Simulation summary

With harmonic transition-state theory on optB88-vdW//rev-vdW-DF2, we obtain for the reaction MoO(acac)2(OH)* → MoO2(acac)2* + H* on Mo(110) (acac: acetylacetonate) (remark: the same calculation in rev-vdW-DF2 missed its lab check on barriers; the program warned about an electronic state; a lower minimum than the products' lies just after the saddle) a log10 kb (s⁻¹ per site, unit coverages) at 300 °C of -1.5.